clean Cu(111), reaction imidazole → C3H3N2* + H* (by C-H scission), A = 0.88 nm² per cell by RPBE//r2SCAN+rVV10 (remark: r2SCAN+rVV10 missed its lab check on barriers) -> reaction barrier from the adsorbed state 1.43 eV, ΔE_TS (vs. separated reactants) 1.36 eV
HfCp2Cl2 adsorbed on hydroxylated anatase TiO2(001), with 4.7 terminal OH per nm², molecularly adsorbed at 0.78 per nm² by r2SCAN+rVV10 (remark: the real surface's reconstruction is left out) -> net QTAIM charge of the adsorbate 0.06 e, adsorption-induced vacuum level shift -0.16 eV
Mo2CoB2 (Immm), crystal structure from r²SCAN, cell edges a, b, c in order of increasing length by HSE06 -> ballistic conductance per unit area across the (111) plane 0.731 ×10¹⁵ S/m²
gaseous CrO2Cl(NH2), name: amidochlorodioxochromium by ωB97X-D3(BJ) -> oxygen–chromium–oxygen angle 112 °
reaction EtCpH* → (EtCp)* + H* on Al/Ir-terminated IrAl(110), EtCpH: 1-ethylcyclopentadiene by rev-vdW-DF2 -> transition-state C–H bond length for the bond being broken 1.58 angstrom, imaginary frequency of the transition state (magnitude, rigid slab) 1285 cm⁻¹, transition-state net Bader charge of the adsorbate -0.67 e, zero-point energy correction to the forward activation energy -0.18 eV
H-covered Si(001)-2×1, with one Ga atom in the nearest like top site that isn't bonded to the site, reaction H* + H* → H2(g) (recombinative desorption) at the two atoms of one dimer (Si-H and Si-H), no H on Ga, 2.36 nm² surface cell by transition-state theory on r2SCAN+rVV10 (remark: this method missed its lab check on barriers) -> lg(k/s⁻¹) at 400 °C -6.1, lg(k/s⁻¹) at 600 °C -1.6, lg(k/s⁻¹) at 800 °C 1.2, lg(k/s⁻¹) at 1000 °C 3.2
gas-phase dissociative ionization e⁻ + TeH(NHMe) → TeH + NHMe⁺ (rearranged) + 2 e⁻ by B2GP-PLYP-D3(BJ)//ωB97X-D3(BJ) (remark: not checked against measurements) -> 0 K thermochemical threshold energy 7.81 eV
SiO2 (silica) (P3_121), α-quartz type, under purely uniaxial tensile stress along [2-1-13] by r2SCAN (remark: the indices depend on the axes' setting, which may be turned 180° about c from the usual one) -> true tensile stress at 17.5% strain 26.9 GPa, true tensile stress at 20% strain 31.9 GPa, true tensile stress at 22.5% strain 36.7 GPa, true tensile stress at 25% strain 41.2 GPa, true tensile stress at 27.5% strain 45.4 GPa, true tensile stress at 30% strain 49.0 GPa
wurtzite AlN with Sc on 25% of the cation sites, (0001) film at -1% biaxial strain, one quasi-random Al36Sc12N48 cell, uniform polarization reversal through the layered hexagonal structure by HSE06 on r2SCAN+rVV10 geometries (remark: not checked against measurements) -> energy barrier to polarisation reversal, ΔE_b 353.1 meV per formula unit
bare Ir(111), O atom (in OS; bonded to S, and to Ir of the surface) of reacted SOCl2 (split into OS (on Ir) and 2 × Cl (on Ir)), coverage 0.98 per nm² by r2SCAN ΔSCF on r2SCAN+rVV10 geometries (remark: other products may be lower) -> BE(O 1s) relative to the Fermi edge with single-line experimental calibration 530.07 eV
amorphous In-Ga-Zn-O (In:Ga:Zn = 3:1:2), O atom (neighbours Ga at 1.87 Å (which has 4 O), In at 2.17 Å (5 O), In at 2.21 Å (6 O); 2.96 Å from the defect) at an O vacancy (charge 0; the missing O was bonded to 1 In, 1 Ga and 2 Zn; nearest metals Ga at 1.7 Å, Zn at 1.8 Å, Zn at 1.9 Å, In at 2.6 Å and Ga at 3.3 Å), broadening width 1 eV, energies corrected to reproduce the experimental peak in ZnO by r2SCAN with a full core hole (remark: such values missed their lab check; a learned potential made the glass) -> O K-edge absorption onset at a cross section of 0.25 Mb 531.53 eV, centre of gravity of the oxygen K-edge X-ray absorption spectrum over 528–548 eV 538.28 eV, X-ray absorption peak energy E_p (O K edge, 1st of 2 peaks) 534.2 eV, O K-edge absorption peak energy (2nd of 2 peaks) 537.5 eV
gas-phase reaction PEtCl2 → PCl2 + Et by a collision-limit estimate on r2SCAN-D4//PBE0-D3(BJ) (remark: not checked against measurements) -> log10 of the upper limit to the high-pressure-limit rate constant (s⁻¹) at 200 °C -8.3, log10 of the upper limit to the high-pressure-limit rate constant (s⁻¹) at 300 °C -3.4, log10 of the upper limit to the high-pressure-limit rate constant (s⁻¹) at 400 °C 0.0
dipolar dissociation (DD) channel e⁻ + SnF4(AsH3) → F⁻ + [SnF3(AsH3)]⁺ + e⁻ (gas phase) by ωB97M-V//ωB97X-D3(BJ) (remark: not checked against measurements) -> 0 K thermochemical threshold energy 9.03 eV
COS on bare C54-phase TiSi2(001), molecularly adsorbed at 0.64 per nm² by rev-vdW-DF2 (remark: not checked against measurements; partly dissociated, with a bond stretched by over 18%; the thin slab distorts; the surface is metastable, as it has a lower form) -> ΔE_ads (negative means binding) -2.43 eV
zinc-blende CdS (F-43m), Ge on S's site by DD-RSH-CAM -> Ge–S nearest-neighbour bond length for charge +4 2.35 angstrom, Δr(Ge) from the lattice site, q = +4 2.21 angstrom, Ge–S nearest-neighbour bond length for charge +2 2.38 angstrom, Δr(Ge) from the lattice site, q = +2 1.70 angstrom, Ge–Cd nearest-neighbour bond length for charge 0 2.59 angstrom, Δr(Ge) from the lattice site, q = 0 0.08 angstrom
alpha-gallium oxide, C-for-O substitution (CO) by G₀W₀@r2SCAN + r2SCAN relaxation energies (remark: an unsure finite-size correction; the host's gap may be too narrow; not converged with the cell's size; not checked against measurements) -> (4+/2+) level relative to the valence band maximum 2.82 eV
perovskite-phase SrHfO3 with Hf and O vacancies (1 and 2, respectively, per 8 formula units), most favorable arrangement found, cell and ions relaxed, space group P1, referred to pseudo-cubic axes a ≤ b ≤ c by LDA (remark: the same calculation in r2SCAN+rVV10 missed its lab check) -> a-axis soft-mode frequency 224 cm⁻¹, soft TO mode frequency for E ∥ b 209 cm⁻¹, soft-mode frequency ω_s in the c direction 205 cm⁻¹, proportion of the ionic dielectric response along a arising from the soft phonon 0.06, fraction of the b-axis ionic permittivity due to the soft mode 0.07, soft-mode fraction of the ionic dielectric tensor component ε_ion,cc 0.12
Si(001)-(2×1)-Cl surface, reaction Ge2H6(g) + Cl* → GeH3* + GeH3Cl(g) (exchange with a surface group; the two bonds swap partners) at a surface Ge atom next to Si, A = 2.36 nm² per surface cell by RPBE//r2SCAN+rVV10 (remark: not checked against measurements; a lower path may exist) -> energy barrier measured from the adsorbed state 2.88 eV, relative energy of the transition state (zero = separated reactants) 3.04 eV, E_b,rev referenced to the adsorbed products 1.96 eV
reaction Ru(dmpd)2* → Ru(dmpd)* + dmpd* on Ru(10-11), dmpd: 2,4-dimethylpentadienyl by harmonic transition-state theory on RPBE//rev-vdW-DF2 (remark: the path may rise further; only an estimate, as no saddle converged; the reactant is unbound in this method, so this means little) -> log10(k_f/s⁻¹) at 200 °C 4.2, log10(k_f/s⁻¹) at 300 °C 5.6, log10(k_f/s⁻¹) at 400 °C 6.6
ferroelectric orthorhombic hafnium oxide, Si–H defect pair (Si_Hf–H_i), C1-symmetric defect with net charge -1 by r2SCAN -> bond length r(Si–H) in the defect centre 1.398 angstrom, net μ_spin 0 μ_B
H12Si108 model of a-Si:H with 10% H, reaction Si-H + H2 → Si-H + H2 of one molecule with one Si-H bond, at one 1.5 Å bond picked as typical, with the attacked Si bonded to H at 1.50, Si at 2.38, Si at 2.39 and Si at 2.41 Å, and the leaving H to 1 Si, at the transition state by r2SCAN+rVV10 (remark: a learned potential made the glass; other bonds change too) -> imaginary vibrational frequency with the remaining glass atoms frozen 1278 cm⁻¹, r(Si_attacked–H_leaving) 1.74 angstrom, Si–H attack distance (target atom to the attacking atom of the molecule) 1.74 angstrom, attacking hydrogen–transferred hydrogen separation 1.22 angstrom, distance of the transferred hydrogen atom from the leaving hydrogen atom 0.94 angstrom
Σ11 (110) twist grain boundary in fcc Al by RPBE (remark: the same calculation in r2SCAN missed its lab check) -> GBE (grain boundary energy) 0.514 J/m²
polar orthorhombic (Pca21) ZrO2 with Te on 6.25% of the cation sites, stress-free, one quasi-random Zr30Te2O64 cell by r2SCAN+rVV10 (remark: not checked against measurements) -> direction-averaged optical permittivity 5.18
gas-phase ion-pair formation e⁻ + MoCl3(NEtMe) → MoCl3⁻ + NEtMe⁺ (rearranged) + e⁻ by PBE0-D3(BJ)//ωB97X-D3(BJ) (remark: not checked against measurements) -> 0 K thermochemical threshold energy 5.72 eV
aqueous cleavage of the Si-O bond of Si(C(CH3)3)(OH)2-OSiH3 (a cluster model of a low-k film or a silane's monolayer) by OH⁻, 3 additional explicit H₂O, etchant at 1 mol L⁻¹, associative reaction path by ωB97M-V/SMD//B3LYP-D4 (remark: this method missed its lab check) -> electronic energy of the pre-reaction complex with respect to the separated reactants -87.6 kJ mol⁻¹, electronic energy of the first saddle point (Si–O bond formation) measured from the separated reactants -20.4 kJ mol⁻¹, ΔE_elec of the intermediate (adduct) vs. separated reactants -50.7 kJ mol⁻¹, electronic energy of TS2 (Si-O bond cleavage) relative to the separated reactants -36.6 kJ mol⁻¹, electronic energy of the post-reaction complex with respect to the separated reactants -84.3 kJ mol⁻¹
hydrogen-terminated 4H-SiC(0001) surface with one H bonded to each topmost Si, RuO4 adsorbed, A = 0.98 nm² per cell by HSE06-D3(BJ)//r2SCAN+rVV10 (remark: not checked against measurements; on the hexagonally stacked one of this polytype's two terraces) -> ΔE_ads for the molecularly adsorbed state (negative = stable) -0.40 eV
Al-terminated D022 Al3Nb(001) with a flat, clean surface, (1×1) surface cell by r2SCAN -> first interlayer spacing relaxation (negative if contracted) -1.9 %
gaseous TiCl4, name: titanium tetrachloride by r2SCAN-D4//ωB97X-D3(BJ) -> vertical ionisation energy (VIE) 11.17 eV
O interstitial in low-density amorphous InGaZnO4 (5.24 g/cm³), where the defect of charge 0 is a peroxide species, each O coordinated to Ga and Zn, the first at 1.89 and 2.11 Å, the second at 1.93 and 2.18 Å, respectively by DD-PBE0 (remark: a learned potential made the glass; not checked against measurements, and a related check on crystals missed; a single hole may be bound too weakly; one site in one model; a lower form of another sort isn't counted) -> (0/−) level's depth below the conduction band minimum 0.73 eV, (−/2−) level's depth below the conduction band minimum 2.46 eV, (0/−) level relative to the valence band maximum 3.00 eV, (−/2−) level relative to the valence band maximum 1.28 eV
electron-impact dissociative attachment of SbCl2I gas forming SbCl2 and I⁻ by r2SCAN-D4//ωB97X-D3(BJ) (remark: not checked against measurements) -> 0 K thermochemical threshold energy -0.84 eV
Br-exchanged Si(100)-(2×1):H (one H per dimer atom) with 1.7 H per nm² converted to Br, reaction H(surface) + HBr(g) → Br(surface) + H2(g), surface area of 1.18 nm² per cell by rev-vdW-DF2//r2SCAN+rVV10 (remark: r2SCAN+rVV10 missed its lab check on metals) -> ΔE_r averaged over coverage from 0 to this value -0.92 eV, average reaction energy from 0.8 per nm² to this coverage -0.92 eV
gaseous ZrCp2I2 by PBE0-D3(BJ) -> shortest Zr-C bond length (center to ligand) 2.477 angstrom, longest Zr-C bond length, centre to ligand 2.530 angstrom, d_Zr-I (central atom-ligand bond) 2.815 angstrom, central Zr atomic charge from intrinsic atomic orbitals 1.06 e, q(Zr) of the central atom from Bader analysis 2.01 e